Cd2ZnO3 (space group Cmc21) | HSE06+D3 | calculated minimum direct band gap 1.44 eV | density ρ 6.55 g/cm³ | energy above the lowest-energy combination of other phases 57 meV per atom